{"formula": "Cs2LaBiTe4", "sg": "P2/m", "xc": "r2SCAN+D4", "remark": "doubtful", "mean electron mass [m_e]": 0.29}
{"formula": "RbMg₄P₂Bi", "sg": "P4/mmm", "xc": "MVS", "mean electron mass [m_e]": 0.37}
{"formula": "Na₂H₂I₃Br", "sg": "Fmm2", "xc": "DFT-PBEsol", "mean electron mass [m_e]": 0.27}
{"formula": "In₄TeSe₂S", "sg": "Cm", "xc": "r2SCAN+D3(BJ)", "mean electron mass [m_e]": 0.14}